Zn$_2$PAs$_3$ in Cmc2$_1$ / DFT (r2SCAN) / cell volume per atom 21.5 A^3/atom
(010) Pb$_2$FeBiO$_6$ surface in C2/m, slab thickness = 11.3 Å / DFT (r2SCAN) (remark: not the ground state) / net magnetization 0.30 Bohr magnetons per atom
SrNbNO$_2$ in P4mm, substitutional barium impurity at the strontium site (BaSr), 1 out of 8 / DFT (r2SCAN) / lattice constant a 3.949 Å / unit-cell parameter c 4.527 Å / doped-site bond distance d$_{avg}$, averaged over the 8 nearest neighbours 2.835 Å / relative change in volume per atom 0.563 %
(010) HfZr$_2$Ti$_2$N$_5$ surface in Immm, slab thickness = 8.9 Å / SCAN+rVV10 (remark: doubtful: it includes the strain energy of another functional's geometry) / E$_{surf}$ 1.78 J/m²
NpAl$_3$ in Pm$\bar{3}$m, substitutional calcium impurity at the neptunium site (CaNp), 1 out of 8 / DFT (LDA) (remark: not the ground state) / N(E) within ~0.4 eV of E$_F$ 1.541 states/eV per atom / near-E$_F$ spin polarization 62.46 % / net spin magnetic moment per cell 26.89 μB / maximum site-projected spin moment 3.273 μB
Y$_2$IrRh$_3$Ge$_4$ in C222, substitutional silicon impurity at the germanium site (SiGe) (next to 1 Ge and 4 Rh), 1 out of 12 / rev-vdW-DF2 (remark: doubtful: it includes the strain energy of another functional's geometry) / substitution energy -0.72 eV
(11$\bar{2}$0) Ni$_3$AuInBi surface in P3m1, slab thickness = 8.8 Å / AM05 / N(E) within ~0.2 eV of E$_F$ 0.745 states/eV per atom
Zr$_7$SnNb$_2$C$_4$N$_6$ in P1, two dopants in close proximity / DFT (r2SCAN) (remark: doubtful: the reference from which the result counts may be unsound) / pair interaction energy E$_{int}$ (negative values indicate attraction) -0.089 eV
WAl$_5$ in P6$_3$22, substitutional sodium impurity at the tungsten site (NaW), 1 out of 8 / DFT (PBEsol) / N(E) within ~0.4 eV of E$_F$ 0.257 states/eV per atom
(101) Sc$_3$Ir$_2$Zn surface in P4/mmm, slab thickness = 9.1 Å / MACE-MPA-0 (machine-learned potential) / E$_{surf}$ 1.76 J/m²
Sc5Co4Cu in P4/mmm / PET-OMat-S (machine-learned potential) / E$_{form}$ -0.35 eV per atom
Ru$_6$IrAg in P4/mmm, neutral ruthenium on the silver site (RuAg), pure-element reservoirs, 32-atom supercell / r²SCAN+SOC (remark: doubtful: it includes the strain energy of another functional's geometry) / energy of formation -2.02 eV
(110) MgW$_4$Ir$_5$ surface in P4/mmm, slab thickness = 7.9 Å / HISS (remark: doubtful: it includes the strain energy of another functional's geometry) / E$_{surf}$ 3.58 J/m²
(110) MoCoGe$_4$ surface in Pmc2$_1$, slab thickness = 9.5 Å / HISS / electron work function 4.82 eV
In$_4$GaAlSb$_6$ in P3m1, neutral antimony monovacancy (VSb) (site 4 of 6), 36-atom host supercell / DFT (LDA) / calculated energy separation between the highest filled and lowest empty states 0.000 eV
orthorhombic CuGeO3 in Pmma, sheet, 2 layers / MACE-MPA-0+D3(BJ) (machine-learned potential) (remark: not the ground state) / cleaving energy 0.76 J/m²
W$_4$Cr$_5$ in I4/mmm / MACE-MPA-0 (machine-learned potential) / E$_{form}$ 0.12 eV per atom
double perovskite strontium aluminum niobate, substitutional gallium impurity at the niobium site (GaNb), 1 out of 4 / r²SCAN+rVV10 (remark: doubtful) / net spin magnetic moment per cell 2 μB
Ba$_4$Ga$_3$Ge in Pmm2 / DFT (r2SCAN) / lattice constant a 4.427 Å / unit-cell edge length b 4.987 Å / unit-cell parameter c 12.68 Å
MgBe$_2$Se$_3$ in Cc / DFT (r2SCAN) / cell volume per atom 19.9 A^3/atom
FeCo3Ni4 in R3m / PET-OMat-S (machine-learned potential) / E$_{form}$ 0.01 eV per atom
Ti3InN in C2/m, (100) surface, 17.7 Å film / r²SCAN+SOC / electron work function 3.91 eV
FeNi$_2$W in P4/mmm, substitutional manganese impurity at the iron site (MnFe), 25% Mn doping / DFT (r2SCAN) / lattice constant a 3.503 Å / unit-cell parameter c 3.758 Å / doped-site bond distance d$_{avg}$, averaged over the 12 nearest neighbours 2.539 Å / relative change in volume per atom 0.278 %
Pd$_7$Pb$_8$ in P2/m / N12 / N(E) within ~0.4 eV of E$_F$ 0.490 states/eV per atom
Ca$_2$MgNi$_2$O$_6$ in Amm2 / DFT (PBEsol) / cell volume per atom 11.0 A^3/atom
ScSbSe, slab cut parallel to the (110) plane, around 11 Å in thickness, indices relative to the ordered structure's axes, outermost Sc exchanged for Y / DFT (PBEsol) / calculated E$_{gap}$ 0.00 eV
Sc$_4$C$_2$SbP in P$\bar{6}$m2, neutral native antimony interstitial (Sb$_{\mathrm{i}}$), 32-atom host supercell / DFT (LDA) / N(E) within ~0.4 eV of E$_F$ 0.236 states/eV per atom
(010) Fe$_3$Al$_2$ surface in Fdd2, slab thickness = 6.1 Å / hybrid DFT (HSE06) (remark: doubtful: the cells may differ in a second way, such as a distortion that only some of them made, so their differences needn't come from the stated change) / net magnetization 1.65 Bohr magnetons per atom
AuIn in P2$_1$/m / DFT (r2SCAN) / N(E) within ~0.4 eV of E$_F$ 0.269 states/eV per atom
Cu$_2$PS$_4$ in I$\bar{4}$2m / DFT (PBEsol) / cell volume per atom 18.6 A^3/atom
La3AuZn2, (110) film, about 8 Å thick, with Ag for the outermost Au / DFT (PBEsol) / nearest-neighbor distance averaged over all atoms 3.129 Å / geometric thickness (center to center of the outermost atoms) 5.208 Å / distance from a substituted site to the nearest host atom in the film 3.133 Å
NbCoTe$_2$ in Cmce / r²SCAN+D3(BJ) / N(E) within ~0.4 eV of E$_F$ 0.816 states/eV per atom